DFT results

AgAl3As2Se2 (space group P-4m2) | PBEsol+D3(BJ) (remark: doubtful: it includes the strain energy of another functional's geometry) | E_form -0.41 eV per atom
CdBeTiSe4 (space group I-4) | r2SCAN | E_form -0.89 eV per atom
Gd6UO12 (space group R-3) | PBEsol | E_form -3.54 eV per atom
AuCsSe₂Zn (space group Cmme) | HSE06 | E_form -0.87 eV per atom
CrMo₂N₄Ru (space group P-3m1) | HSE06 | E_form -0.05 eV per atom
BaFSe₂Y (space group P4/mmm) | LDA | E_form -2.64 eV per atom
Cd₄MgSTe₄ (space group Cm) | r2SCAN | E_form -0.71 eV per atom
Ag₂Au₇ (space group P-31m) | rSCAN (remark: doubtful: it includes the strain energy of another functional's geometry) | E_form -0.04 eV per atom
BaFeLaO₆Sn (space group Pc) | HSE06 (remark: not the ground state) | E_form -2.44 eV per atom
Hg₃Pb₂S₄Se (space group Imm2) | MACE-MPA-0 (machine-learned potential) | E_form -0.21 eV per atom
AsBiIn₂Zr₁₂ (space group Fm-3) | PBEsol | E_form -0.33 eV per atom
C₂SeTeTi₄ (space group P-6m2) | N12 | E_form -0.94 eV per atom
Hg₂MgS₄Zn (space group R3m) | SCAN+rVV10 | E_form -0.74 eV per atom
AgCo₃Ir (space group R3m) | vdW-DF-cx (remark: doubtful: it includes the strain energy of another functional's geometry) | E_form 0.25 eV per atom
Mn2Te (space group Cmcm) | rVV10 (remark: not the ground state; doubtful: a reported test of magnetic order or of stability may not show what is said of it) | E_form 0.01 eV per atom
AgBrPbSe (space group P4/nmm) | mBEEF (remark: doubtful: it includes the strain energy of another functional's geometry) | E_form -0.21 eV per atom
Ga₃LaZn (space group I-4m2) | rSCAN (remark: doubtful: it includes the strain energy of another functional's geometry) | E_form -0.59 eV per atom
YSi2 (space group Fm-3m) | PET-MAD-S 1.6 (machine-learned potential) | E_form 0.25 eV per atom
CrN₄NbV₂ (space group Cmmm) | HSE06 (remark: doubtful: it includes the strain energy of another functional's geometry) | E_form -1.11 eV per atom
SnIn6Te10 (space group R-3m) | r2SCAN+D3(BJ)-ATM | E_form -0.36 eV per atom
CoIr₂Ta (space group Amm2) | LDA (remark: doubtful: it includes the strain energy of another functional's geometry) | E_form -0.54 eV per atom
AgGaSe₄Zn₂ (space group Pm) | vdW-DF-C09 | E_form -0.43 eV per atom
Se₆Te₂VW₃ (space group P-6m2) | r2SCAN+D3(BJ) | E_form -0.53 eV per atom
CuW8 (space group I4/mmm) | LDA (remark: doubtful: it includes the strain energy of another functional's geometry) | E_form 0.21 eV per atom